Computed values

r2SCAN run on CoGe (Pnma) finished: principal EFG component V_zz at the Co site = 3.92 ×10²¹ V/m², Co quadrupolar asymmetry parameter η_Q = 0.82, absolute value of the nuclear quadrupole coupling constant of cobalt = 39.8 MHz, highest-frequency Co NQR line = 7.92 MHz, principal EFG component V_zz at the Ge site = -8.40 ×10²¹ V/m², Ge quadrupolar asymmetry parameter η_Q = 0.47
HSE06 run on AuInTe₄ (C2/m) finished: bandgap calculated with spin–orbit coupling (SOC) = 0.00 eV
r²SCAN+rVV10 shifted to the HSE06 gap run on Al2Se5 (I4/m) finished: long-wavelength limit of the optical refractive index n_∞ = 3.01, clamped-ion dielectric permittivity ε(∞) = 9.07, index of refraction at 589 nm = 3.55, optical anisotropy Δn in the long-wavelength limit = 0.844, Δn at 589 nm = 1.400, direct absorption edge (α = 1 μm⁻¹) = 2.53 eV
r2SCAN run on HfFe2B2 (I4/mmm) finished: calculated band gap = 0.00 eV
r²SCAN+U run on NiPdV2O8 (P-3m1) finished: avg. Bader vol. (Ni) = 9.0 Å3, avg. Bader vol. (Pd) = 11.1 Å3, avg. Bader vol. (V) = 8.0 Å3, avg. Bader vol. (O) = 14.0 Å3
r²SCAN+rVV10 run on C₉H₁₀CeNO₁₂ (P-1) finished: in-plane electron mass = 5.2 mₑ, electron effective mass m_n* (density of states) = 6.9 mₑ, N_C (300 K) = 4.5e+20 cm^-3, gap to the next-higher conduction band in the same spin channel = 0.16 eV, hole DOS mass m_dh = 24 mₑ, valence band effective density of states N_v at 300 K = 3e+21 cm^-3
r²SCAN+rVV10 run on Ba₄AsI₂Cl (P2/m) finished: absolute value of the nuclear quadrupole coupling constant of chlorine = 1.76 MHz, highest-frequency Cl NQR line = 0.907 MHz
HSE06 run on YbAg₃Cl₆ (P-1) finished: largest magnitude of the magnetisation integrated over one Yb-centred atomic sphere = 0.98 Bohr magnetons